We ran r²SCAN on NTi₉ in P3̄m1 and found that its highest magnetic moment on any atom is 0.09 Bohr magnetons, its magnetic polarization J is 0.02 T, its unsigned degree of spin polarisation at E_F is 6 % and its magnetic energy difference ΔE = E_other − E_FM (lowest-energy other order) is 3.5 meV per magnetic atom.
We ran r²SCAN on CuGe₂MgMn₄O₁₂ in P1 and found that its highest magnetic moment on any atom is 3.98 Bohr magnetons, its magnetic polarization J is 0.29 T and its magnetic energy difference ΔE = E_other − E_FM (lowest-energy other order) is -41 meV per magnetic atom.
We ran r²SCAN on B₄CrMo in R3̄m and found that its highest magnetic moment on any atom is 0.52 Bohr magnetons, its magnetic polarization J is 0.00 T, its unsigned degree of spin polarisation at E_F is 0.0 % and its magnetic energy difference ΔE = E_other − E_FM (lowest-energy other order) is -7 meV per magnetic atom.
When Eu₂HfO₄ in I4/mmm is calculated with r2SCAN+rVV10, the highest magnetic moment on any atom is 6.64 Bohr magnetons, the magnetic polarization J is 1.57 T and the magnetic energy difference ΔE = E_other − E_FM (lowest-energy other order) is 3 meV per magnetic atom.
We ran r²SCAN on Mn3FeIr6 in I4/mmm and found that its highest magnetic moment on any atom is 3.55 Bohr magnetons, its magnetic polarization J is 0.00 T, its unsigned degree of spin polarisation at E_F is 0.0 % and its magnetic energy difference ΔE = E_other − E_FM (lowest-energy other order) is -247 meV per magnetic atom.
We ran r2SCAN+rVV10 on Mn₂N₃Sb in Cmc2₁ and found that its highest magnetic moment on any atom is 3.77 Bohr magnetons, its magnetic polarization J is 0.00 T and its magnetic energy difference ΔE = E_other − E_FM (lowest-energy other order) is -241 meV per magnetic atom.
We ran r²SCAN on FeIr₂ in Immm and found that its highest magnetic moment on any atom is 3.00 Bohr magnetons, its magnetic polarization J is 0.74 T, its unsigned degree of spin polarisation at E_F is 15 % and its magnetic energy difference ΔE = E_other − E_FM (lowest-energy other order) is 45 meV per magnetic atom.
We ran r²SCAN on Fe2As2O7 in P1 and found that its highest magnetic moment on any atom is 3.57 Bohr magnetons, its magnetic polarization J is 0.00 T and its magnetic energy difference ΔE = E_other − E_FM (lowest-energy other order) is -253 meV per magnetic atom.
We ran r²SCAN on Co2NiB3 in Cmcm (remark: the magnetic order is undecided) and found that its highest magnetic moment on any atom is 0.39 Bohr magnetons, its magnetic polarization J is 0.00 T, its unsigned degree of spin polarisation at E_F is 0.0 % and its magnetic energy difference ΔE = E_other − E_FM (lowest-energy other order) is -3 meV per magnetic atom.
We ran r²SCAN on K2MgFeF6 in P4/mmm and found that its highest magnetic moment on any atom is 3.40 Bohr magnetons, its magnetic polarization J is 0.00 T and its magnetic energy difference ΔE = E_other − E_FM (lowest-energy other order) is -235 meV per magnetic atom.
We ran r²SCAN on Co₄Fe₃Nb in Im3̄m and found that its highest magnetic moment on any atom is 3.10 Bohr magnetons, its magnetic polarization J is 1.79 T, its unsigned degree of spin polarisation at E_F is 8 % and its magnetic energy difference ΔE = E_other − E_FM (lowest-energy other order) is 134 meV per magnetic atom.
We ran r²SCAN on Ag₄O₉Y₄ in R3m and found that its highest magnetic moment on any atom is 0.73 Bohr magnetons, its magnetic polarization J is 0.09 T and its magnetic energy difference ΔE = E_other − E_FM (lowest-energy other order) is 21 meV per magnetic atom.
When As₃CsMn₃Na₂ in P4/nmm is calculated with r²SCAN, the highest magnetic moment on any atom is 4.13 Bohr magnetons, the magnetic polarization J is 0.00 T and the magnetic energy difference ΔE = E_other − E_FM (lowest-energy other order) is -345 meV per magnetic atom.
When CoCuO₄Ti in Imma is calculated with r²SCAN, the highest magnetic moment on any atom is 2.43 Bohr magnetons and the magnetic polarization J is 0.00 T.
We ran r²SCAN on B₄Fe₂Ni₂Zn in Immm and found that its highest magnetic moment on any atom is 1.96 Bohr magnetons, its magnetic polarization J is 0.59 T, its unsigned degree of spin polarisation at E_F is 25 % and its magnetic energy difference ΔE = E_other − E_FM (lowest-energy other order) is 6.9 meV per magnetic atom.
When F₆FeLu in R3̄ is calculated with r2SCAN+U, the highest magnetic moment on any atom is 4.12 Bohr magnetons, the magnetic polarization J is 0.00 T and the magnetic energy difference ΔE = E_other − E_FM (lowest-energy other order) is -2 meV per magnetic atom.